{"compound": "rhombohedral BiFeO3", "space_group": "R3c", "method": "r2SCAN+U", "largest altermagnetic splitting [eV]": 0.29, "mean altermagnetic splitting [eV]": 0.052, "lead of the best altermagnetic order over the best other [meV per magnetic atom]": 58.6}
{"compound": "Th2HfZr3Se6S6", "space_group": "P1", "method": "rev-vdW-DF2", "density [g/cm³]": 5.86, "energy above competing phases [meV/atom]": 90}
{"compound": "LaVMn2", "space_group": "P4/nmm", "method": "r2SCAN", "calculated band gap [eV]": 0.00}
{"compound": "Si3N4", "space_group": "R-3", "method": "r2SCAN", "density [g/cm³]": 3.22, "cohesive energy [eV/atom]": 5.98, "lab value": "Si3N4 (α, P31c): cohesive energy = 3993.2 kJ/mol; Si3N4 (β, P63/m): density = 3.2 g/cm³ (whisker)"}